First-principles data

Within HSE06//r²SCAN+rVV10, Si(111), with one Cl on each top Si atom, after adsorbing 3.5 Cl per nm² (1.15 nm² cell) (remark: a rebuilt layer, which a real surface needn't reach; r2SCAN+rVV10 missed its lab check on level shifts) is found to have a valence band edge of the top half of the slab, referenced to the vacuum level of -6.46 eV and a LUMO energy of the top half of the slab with respect to the vacuum level of -5.42 eV.
Within HSE06//r²SCAN+rVV10, initially bare α-Al2O3(0001), after adsorbing 10.2 HCl per nm² (1.37 nm² cell) (remark: a rebuilt layer, which a real surface needn't reach) is found to have a valence band edge of the top half of the slab, referenced to the vacuum level of -8.87 eV and a LUMO energy of the top half of the slab with respect to the vacuum level of -2.07 eV.
a rearranged form of amorphous HfO2 with F, after replacing 5.0 O per nm² by 2 F each (1.20 nm² cell) was studied in HSE06//r²SCAN+rVV10 (remark: a rebuilt layer, which a real surface needn't reach; one patch of a glass that a learned potential made), where its valence band edge of the top half of the slab, referenced to the vacuum level equals -9.23 eV and its LUMO energy of the top half of the slab with respect to the vacuum level equals -3.88 eV.
a reorganized amorphous Si3N4 surface with NH2 and NH terminations after displacement of 3.4 NH2 nm⁻² by Br (1.16 nm² supercell) was studied in HSE06//r²SCAN+rVV10 (remark: a rebuilt layer, which a real surface needn't reach; one patch of a glass that a learned potential made), where its valence band edge of the top half of the slab, referenced to the vacuum level equals -6.81 eV and its LUMO energy of the top half of the slab with respect to the vacuum level equals -1.49 eV.
Within r²SCAN+rVV10, β-Ga2O3(010) prehydroxylated to 5.8 terminal and 5.8 bridging OH per nm² and then covered with 0.7 adsorbed HF per nm² (1.37 nm² supercell) is found to have a valence band edge of the top half of the slab, referenced to the vacuum level of -7.16 eV and a LUMO energy of the top half of the slab with respect to the vacuum level of -3.66 eV.
Within r²SCAN+rVV10, amorphous SiO2 with OH (rearranged, 0.7 HF adsorbed per nm²) (1.45 nm² supercell) (remark: a rebuilt layer, which a real surface needn't reach; one patch of a glass that a learned potential made) is found to have a valence band edge of the top half of the slab, referenced to the vacuum level of -8.39 eV and a LUMO energy of the top half of the slab with respect to the vacuum level of -1.97 eV.
Within r²SCAN+rVV10, 4H-SiC(0001), with one OH on each top Si atom (0.98 nm² supercell) (remark: on the hexagonally stacked one of this polytype's two terraces) is found to have a valence band edge of the top half of the slab, referenced to the vacuum level of -6.00 eV and a LUMO energy of the top half of the slab with respect to the vacuum level of -2.99 eV.
Within r²SCAN+rVV10, HF/AlN(10-10) (3.2 molecules nm⁻² adsorbed on the clean surface) (0.93 nm² supercell) is found to have a valence band edge of the top half of the slab, referenced to the vacuum level of -6.98 eV and a LUMO energy of the top half of the slab with respect to the vacuum level of -3.23 eV.